Calculated properties

Compound & System & Theory & Remark & ²⁵Mg quadrupolar coupling constant CQ [MHz] & Atomic spin population (Voronoi partitioning) [electrons] \\
\hline
rocksalt magnesia & Sn_{Mg}, charge +1, spin 1/2, about Oh symmetry, nucleus: Mg with 6 O at 2.09 to 2.11 Å, 5.96 Å from the atom with the most spin, mean of 12 alike & r²SCAN on HSE06 geometries & this charge is never the stable one & 0.19 & 0.001 \\